First-principles data

According to RPBE, Ga2NP (P3m1) (on the lattice of Al2NP) has an electronic DOS in a window of about ±0.2 eV centered on the Fermi energy of 0.072 states/eV per atom.
According to PBEsol, WMo7 (P2/m) has an electronic DOS in a window of about ±0.2 eV centered on the Fermi energy of 0.628 states/eV per atom.
At the rSCAN level, FeB-type PtY (uniaxially strained by +2.4% along [001]) shows an electronic DOS in a window of about ±0.2 eV centered on the Fermi energy of 0.598 states/eV per atom.
At the r2SCAN level, NiSi2 (No. 225) (at 12 GPa) shows an electronic DOS in a window of about ±0.2 eV centered on the Fermi energy of 0.265 states/eV per atom and a mean magnitude of the group velocity on the Fermi surface of 6.983 10⁵ m/s.
At the PBEsol+SOC level, Ag3Cu3Al2 (R-3m) shows an electronic DOS in a window of about ±0.2 eV centered on the Fermi energy of 0.277 states/eV per atom.
At the r2SCAN level, Li3Ge (No. 225) (remark: doubtful) shows an electronic DOS in a window of about ±0.2 eV centered on the Fermi energy of 0.323 states/eV per atom.
According to PBEsol, Tl3In3LuMg (No. 115) (under biaxial strain of +1% in the (001) plane, other dimensions fixed) has an electronic DOS in a window of about ±0.2 eV centered on the Fermi energy of 0.533 states/eV per atom, a strain-induced change in total energy of 1.636 meV per atom and a ⟨σ∥⟩ (tension positive) of 0.984 GPa.
At the PBEsol level, Ti (No. 229) shows an electronic DOS in a window of about ±0.2 eV centered on the Fermi energy of 2.143 states/eV per atom and a mean magnitude of the group velocity on the Fermi surface of 3.125 10⁵ m/s.
According to PBE, WZrGe (No. 46) has an electronic DOS in a window of about ±0.2 eV centered on the Fermi energy of 0.536 states/eV per atom.
According to LDA, CoMo2 (No. 225) (at 3 GPa) has an electronic DOS in a window of about ±0.2 eV centered on the Fermi energy of 1.209 states/eV per atom.
According to PBEsol, WNbO5 (No. 107) has an electronic DOS in a window of about ±0.2 eV centered on the Fermi energy of 0.271 states/eV per atom.
According to PBEsol, AgInOTe (No. 156) (fixed YAgOTe cell) has an electronic DOS in a window of about ±0.2 eV centered on the Fermi energy of 0.468 states/eV per atom and a mean magnitude of the group velocity on the Fermi surface of 4.113 10⁵ m/s.